Calculated properties

Calculations on Ac3Y2Te3 (#193) with r2SCAN+rVV10 yield a ΔE_f of -1.12 eV/atom. Calculations on NaCuCl2 (R-3m) with DFT-PBE yield an incompressibility of 14 GPa. With DFT-PBE, we obtain for Sn5Rh6B2 (#189) a ΔE_f of -0.45 eV/atom. With DFT-r2SCAN, we obtain for Ni3Fe2RbAs2 (#166) a volume per atom of 17.1 Å³/atom. With DFT-r2SCAN, we obtain for ThTeCl2 (#62) a mass per unit volume of 5.54 g/cm^3, a decomposition energy (negative if stable) of 36 meV atom⁻¹ and an E_coh of 4.77 eV/atom. Calculations on W2MoIr6Zn (Pm) (no spin) with DFT-r2SCAN yield a volume per atom of 14.5 Å³/atom. Calculations on HfCuTlSe3 (#63) with DFT-PBE yield a ΔE_f of -0.85 eV/atom. Calculations on Cs4SnCl6 (R-3c) with r2SCAN+rVV10 yield a theoretical smallest direct band-gap energy E_g,dir of 3.85 eV. Calculations on VMnTe2 (#164) with DFT-r2SCAN yield a volume per atom of 23.7 Å³/atom. Calculations on Ce4C2Cl5 (#71) with r2SCAN+rVV10 yield a mass per unit volume of 4.89 g/cm^3, a decomposition energy (negative if stable) of -26 meV atom⁻¹, an E_coh of 5.52 eV/atom and a density of states at the Fermi energy of 0.21 per eV per atom. Calculations on AlFeSr3O7 (#107) with DFT-r2SCAN yield a mass per unit volume of 5.25 g/cm^3, a decomposition energy (negative if stable) of 16 meV atom⁻¹, an E_coh of 5.48 eV/atom and a density of states at the Fermi energy of 0.25 per eV per atom. With r2SCAN+rVV10, we obtain for K5CoO2Te (P4/mmm) a ΔE_f of -1.26 eV/atom. Calculations on W3MoSi8 (P4/mmm) with DFT-r2SCAN yield a theoretical energy band gap of 0.00 eV. Calculations on NbAuSr2O6 (#14) with DFT-r2SCAN yield a mass per unit volume of 6.86 g/cm^3, an E_coh of 5.38 eV/atom and a density of states at the Fermi energy of 0.172 per eV per atom. With DFT-r2SCAN, we obtain for Ru4Cu3NaO12 (#204) a ΔE_f of -1.13 eV/atom. Calculations on NaSO3F·H2O (#9) with DD-r2SCANH yield an E_g^dir − E_g (DD-r2SCANH) of 0.00 eV.